Calculated properties

1. pristine Ru(0001), ordered monolayer of the amine C6H7N (R-NH2 → RNH2*, R = phenyl), 3.97 molecules per nm², 2 per cell: rev-vdW-DF2 avg. no. of bonds to substrate 1 per molecule, bond length ⟨r(N_mol–Ru_surf)⟩ 2.27 Å
2. Ce-substituted HfO2 with the tetragonal P42/nmc structure and an Ce cation fraction of 3.12%, stress-free, one quasi-random Hf31CeO64 cell: HSE06 on r²SCAN+rVV10 geometries (remark: the same calculation in r2SCAN+rVV10 missed its lab check) E − E_Pca2_1 70.2 meV per formula unit
3. tungsten cluster (n = 5) on a monolayer WSe2 support, lowest form found, unreacted with the surface: r²SCAN+rVV10 (remark: this method missed its lab check) excess energy per atom relative to the bulk metal 3.86 eV, binding energy per atom relative to free atoms (positive = bound) 4.49 eV
4. Cu2O(100) slab with 5.6 bridge-bonded OH per nm² (native Cu oxide model), acetylacetone (enol) adsorbed, 1.43 nm² cell: rev-vdW-DF2//r²SCAN+rVV10 (remark: not checked against measurements) ΔE_ads for the molecularly adsorbed state (negative = stable) -0.75 eV
5. the reaction C2H4* → CH2CH* + H* on Pt(111): harmonic transition-state theory on r²SCAN+rVV10//rev-vdW-DF2 (remark: the same calculation in rev-vdW-DF2 missed its lab check on barriers) decadic logarithm of the forward rate coefficient in s⁻¹ at 200 °C 7.3, decadic logarithm of the forward rate coefficient in s⁻¹ at 300 °C 8.3, decadic logarithm of the forward rate coefficient in s⁻¹ at 400 °C 8.9, log10 kb (s⁻¹ per site, unit coverages) at 300 °C 6.5, log10 of the reactive sticking probability at 300 °C 0.0
6. amorphous Al2O3 with 7.2 OH/nm², reaction O-H* + MoF6 → O-MoF5* + HF at a full inhibitor layer of acetic acid (bound by AcOH + OH* → C2H3O2* + H2O; 5.4 per nm²), 1.11 nm² cell, gas at 10 Pa: transition-state theory on optB88-vdW//r²SCAN+rVV10 (remark: not checked against measurements; from a constrained structure, not a true saddle; its electronic state is in doubt; one patch of a glass that a learned potential made; the constraint may raise the top; the reference layer relaxed to a lower form; the slab has a lower form; the true top may be higher; with estimated vibrations) log10(r_net / s⁻¹) per site at 250 °C, competing reactions neglected -23.9, log10(r_net / s⁻¹) per site at 400 °C, competing reactions neglected -18.8, log10(r_net / s⁻¹) per site at 550 °C, competing reactions neglected -15.6
7. cubic InP (space group F-43m, No. 216), Pt_{In} center, charge -1, no free-carrier scattering, 1e20 defects/cm³: r²SCAN + T-matrix and Boltzmann transport (remark: this method missed its lab check on dopants that give free carriers; rough, as its electronic state depends on the k-points) LTC at 300 K with the defect modelled solely by its mass difference ΔM 31.1 W/mK
8. pristine Co(0001), F atom (in F5Mo; bonded to Mo, and to Co of the surface; F-Mo 1.94 Å, F-surface Co 2.10 Å; one of 2 alike) of reacted MoF6 (split into F5Mo (on Co) and F (on Co)), coverage 1.19 per nm²: r²SCAN ΔSCF on r²SCAN+rVV10 geometries (remark: not checked against measurements; other products may be lower) chemical shift of the fluorine 1s binding energy relative to fluorine bonded to molybdenum in MoF6 vapour, corrected by adding the work function of the adsorbate-free surface -4.09 eV, F 1s initial-state shift vs. Mo-bound F in MoF6(g), adsorbate-free surface work function added -1.17 eV, final-state component ΔE_final of the F 1s shift from F bonded to Mo in MoF6 gas, after addition of the work function of the surface without adsorbate -2.92 eV